Computed values

| Compound | Symmetry | System | Method | Remark | Result |
|---|---|---|---|---|---|
| AuIrSb4 | No. 14 | - | DFT (r2SCAN) | - | unsigned quadrupole coupling constant (QCC) of Au 53.6 MHz; frequency of the uppermost Au NQR line 28.8 MHz |
| benitoite-type BaSi4O9 | - | CB electrons | HSE06 with spin–orbit coupling | - | thermopower at room temperature for a doping level of 1e+21 cm⁻³ -26 uV/K |
| Ag2TeSeS2 | No. 9 | - | r2SCAN+rVV10 | - | rms vibrational amplitude of Se in the a direction at 298 K 0.124 Å; RMS atomic displacement (Se, b axis, 298 K) 0.134 Å; root-mean-square displacement of selenium along the c axis at 298 K 0.152 Å; rms vibrational amplitude of S in the a direction at 298 K 0.141 Å; RMS atomic displacement (S, b axis, 298 K) 0.131 Å; root-mean-square displacement of sulfur along the c axis at 298 K 0.161 Å |
| MgCa5Te6 | No. 12 | Ca self-interstitial, in the growth that favours it most | r2SCAN+rVV10 with HSE06 band edges | further charges may be stable | defect formation enthalpy with the Fermi energy at midgap 1.42 eV |
| As2Te2S | R-3m | - | r2SCAN with spin–orbit coupling | The undoped crystal's own electrons and holes change the coefficient by 10 μV/K or more up to 10¹⁸ per cm³ at 600 K and up to 10¹⁹ at 900 K, and the second set's often at heavier doping and lower temperature too. Those values hang on the gap, and on giving electrons and holes the same relaxation time. r2SCAN usually makes a gap too narrow. HSE06 gives these bands a gap of 0.81 eV | intrinsic σ/τ at room temperature 2.6e-05 ×10¹⁸ per Ω m s |
| rhombohedral LaAlO3 | R-3c | Hf on Al's site next to Hf on Al's site | PBE0 | the host may rearrange around Hf_Al–Hf_Al(0); the host may rearrange around Hf_Al–Hf_Al(-1) | acceptor ionization energy (0/-1) 5.77 eV |
| ferroelectric orthorhombic HfO2 | - | Ni dopant on a Hf site | r2SCAN with HSE06 band edges | further charges may be stable | (-2/-4) thermodynamic transition level above the valence band edge 5.11 eV; (-2/-4) thermodynamic transition level below the conduction band edge 0.97 eV |
| Ga3Au2La2 | No. 12 | - | DFT (r2SCAN) | - | unsigned quadrupole coupling constant (QCC) of Au 131 MHz; frequency of the uppermost Au NQR line 69.5 MHz |